DFT results

formula; symmetry; system; theory; remark; result
O_i in a-In-Zn-O (In:Zn = 2:1); -; at a site where it rests at charge 0 as a peroxide ion, with O bonded to In at 2.26 Å, In at 2.31 Å, In at 2.34 Å, and O bonded to In at 2.22 Å, In at 2.33 Å, Zn at 2.47 Å; HSE06; "a learned potential made the glass; not checked against measurements, and a related check on crystals missed; one site in one model"; transition level above valence band (0/-2) 1.34 eV
CH3C adspecies on the Si termination of C54 TiSi2(111); -; -; rev-vdW-DF2; this method missed its lab check; formation energy (against CH4(g) and H2(g)) 1.86 eV
ScRh3C; Pm-3m, cubic; r2SCAN lattice parameters and atomic positions; r2SCAN; its Fermi surface is small, so slight doping could change this greatly; product ρλ of resistivity and mean free path (constant mean free path) 174 ×10⁻¹⁶ Ω m²
amorphous In-Zn-O with In:Zn = 1:1; -; Zn atom (bonded to 4 O at 1.93 to 2.02 Å) (the lower in coupling of 2 such), melt-quench model no. 1, without defects; r2SCAN; "such values missed their lab check; a learned potential made the glass"; "quadrupole coupling C_Q of ⁶⁷Zn -16.6 MHz; field-gradient asymmetry η 0.72"
substitutional Ru at the Al site of the Σ5 (310)[001] symmetric tilt grain boundary in CsCl-type RuAl; -; 1 antisite/0.84 nm²; RPBE; not checked against measurements; Rice-Wang change in the work of separation per antisite atom (negative if embrittling) (antisite atom left where the cleavage finds it) 1.07 eV
amorphous oxide with a metal composition of In:Ga:Zn = 1:2:1; -; O atom (bonded to 1 In, 1 Ga and 2 Zn at 1.91 to 2.27 Å), melt-quench model no. 3, without defects; r²SCAN with semicore states; "such values missed their lab check; a learned potential made the glass"; quadrupole coupling C_Q of ¹⁷O 3.58 MHz
reaction Ir(C2H4)2(acac)* → Ir(C2H4)(acac)* + C2H4* on Ir(211); -; acac: acetylacetonate; RPBE//rev-vdW-DF2; "it probably has a faster way to split; DFT didn't follow the whole path; the top lies below the separated reactants or products"; "activation barrier from the adsorbed reactant -0.04 eV; energy of the transition state relative to the gas-phase reactant -0.50 eV"
WSi2; I4/mmm, tetragonal; vacancy-assisted Au migration, substitutional on the Si site, paired with V_Si; r2SCAN; -; "Bader charge of Au (at the transition state) -1.07 e; magnetic moment of Au (at the transition state) 0.0 μB; relaxation volume (at the transition state) 7.7 Å³; shortest Au-Si distance (at the transition state) 2.48 Å; shortest Au-W distance (at the transition state) 2.69 Å"